## WN [P63/mmc]
MACE-MPA-0 (machine-learned potential) results
lowest optical phonon at the zone centre (negative if imaginary): 116.8 cm⁻¹

## NiAl [R-3m], +1.6% biaxial strain parallel to (0001)
DFT (r2SCAN) results
lowest optical phonon at the zone centre (negative if imaginary): 199.2 cm⁻¹

## IrNiAs [P4/nmm]
PET-OMat-S (machine-learned potential) results
lowest optical phonon at the zone centre (negative if imaginary): 69.84 cm⁻¹

## Hg5SSe2Te2 [R3m]
PET-OMAD-S (machine-learned potential) results
lowest optical phonon at the zone centre (negative if imaginary): 13.87 cm⁻¹

## GeSi3 [P3m1], +2.4% biaxial strain parallel to (0001)
PET-OMat-S (machine-learned potential) results
lowest optical phonon at the zone centre (negative if imaginary): 95.70 cm⁻¹

## Mg2Hg2TeSe3 [R3m]
PET-OMat-S (machine-learned potential) results
lowest optical phonon at the zone centre (negative if imaginary): 18.45 cm⁻¹

## InAl2PAs2 [Imm2], +2.4% biaxial strain parallel to (010)
DFT (PBE) results
lowest optical phonon at the zone centre (negative if imaginary): 76.01 cm⁻¹

## wurtzite InAs [P63mc]
DFT (r2SCAN) results
lowest optical phonon at the zone centre (negative if imaginary): 40.21 cm⁻¹